First-principles data

Sn3SeTe2 [I4/mmm], keeping the Pb3SeTe2 lattice | PBEsol | mean nearest-neighbour distance: 3.102 Å | average distance from the Sn site to its 6 nearest neighbors: 3.171 Å